DFT results

According to r²SCAN+rVV10//rev-vdW-DF2, *CH3NC(CH)O + *O → *CH3NC(C)O + *OH on Ru(10-11) (remark: the same calculation in rev-vdW-DF2 missed its lab check) has an energy barrier measured from the isolated adsorbed reactants of 1.34 eV.

According to RPBE//rev-vdW-DF2, *CH2CH + *O → *CH2C + *OH on Mo(111) has an energy barrier measured from the isolated adsorbed reactants of 0.81 eV.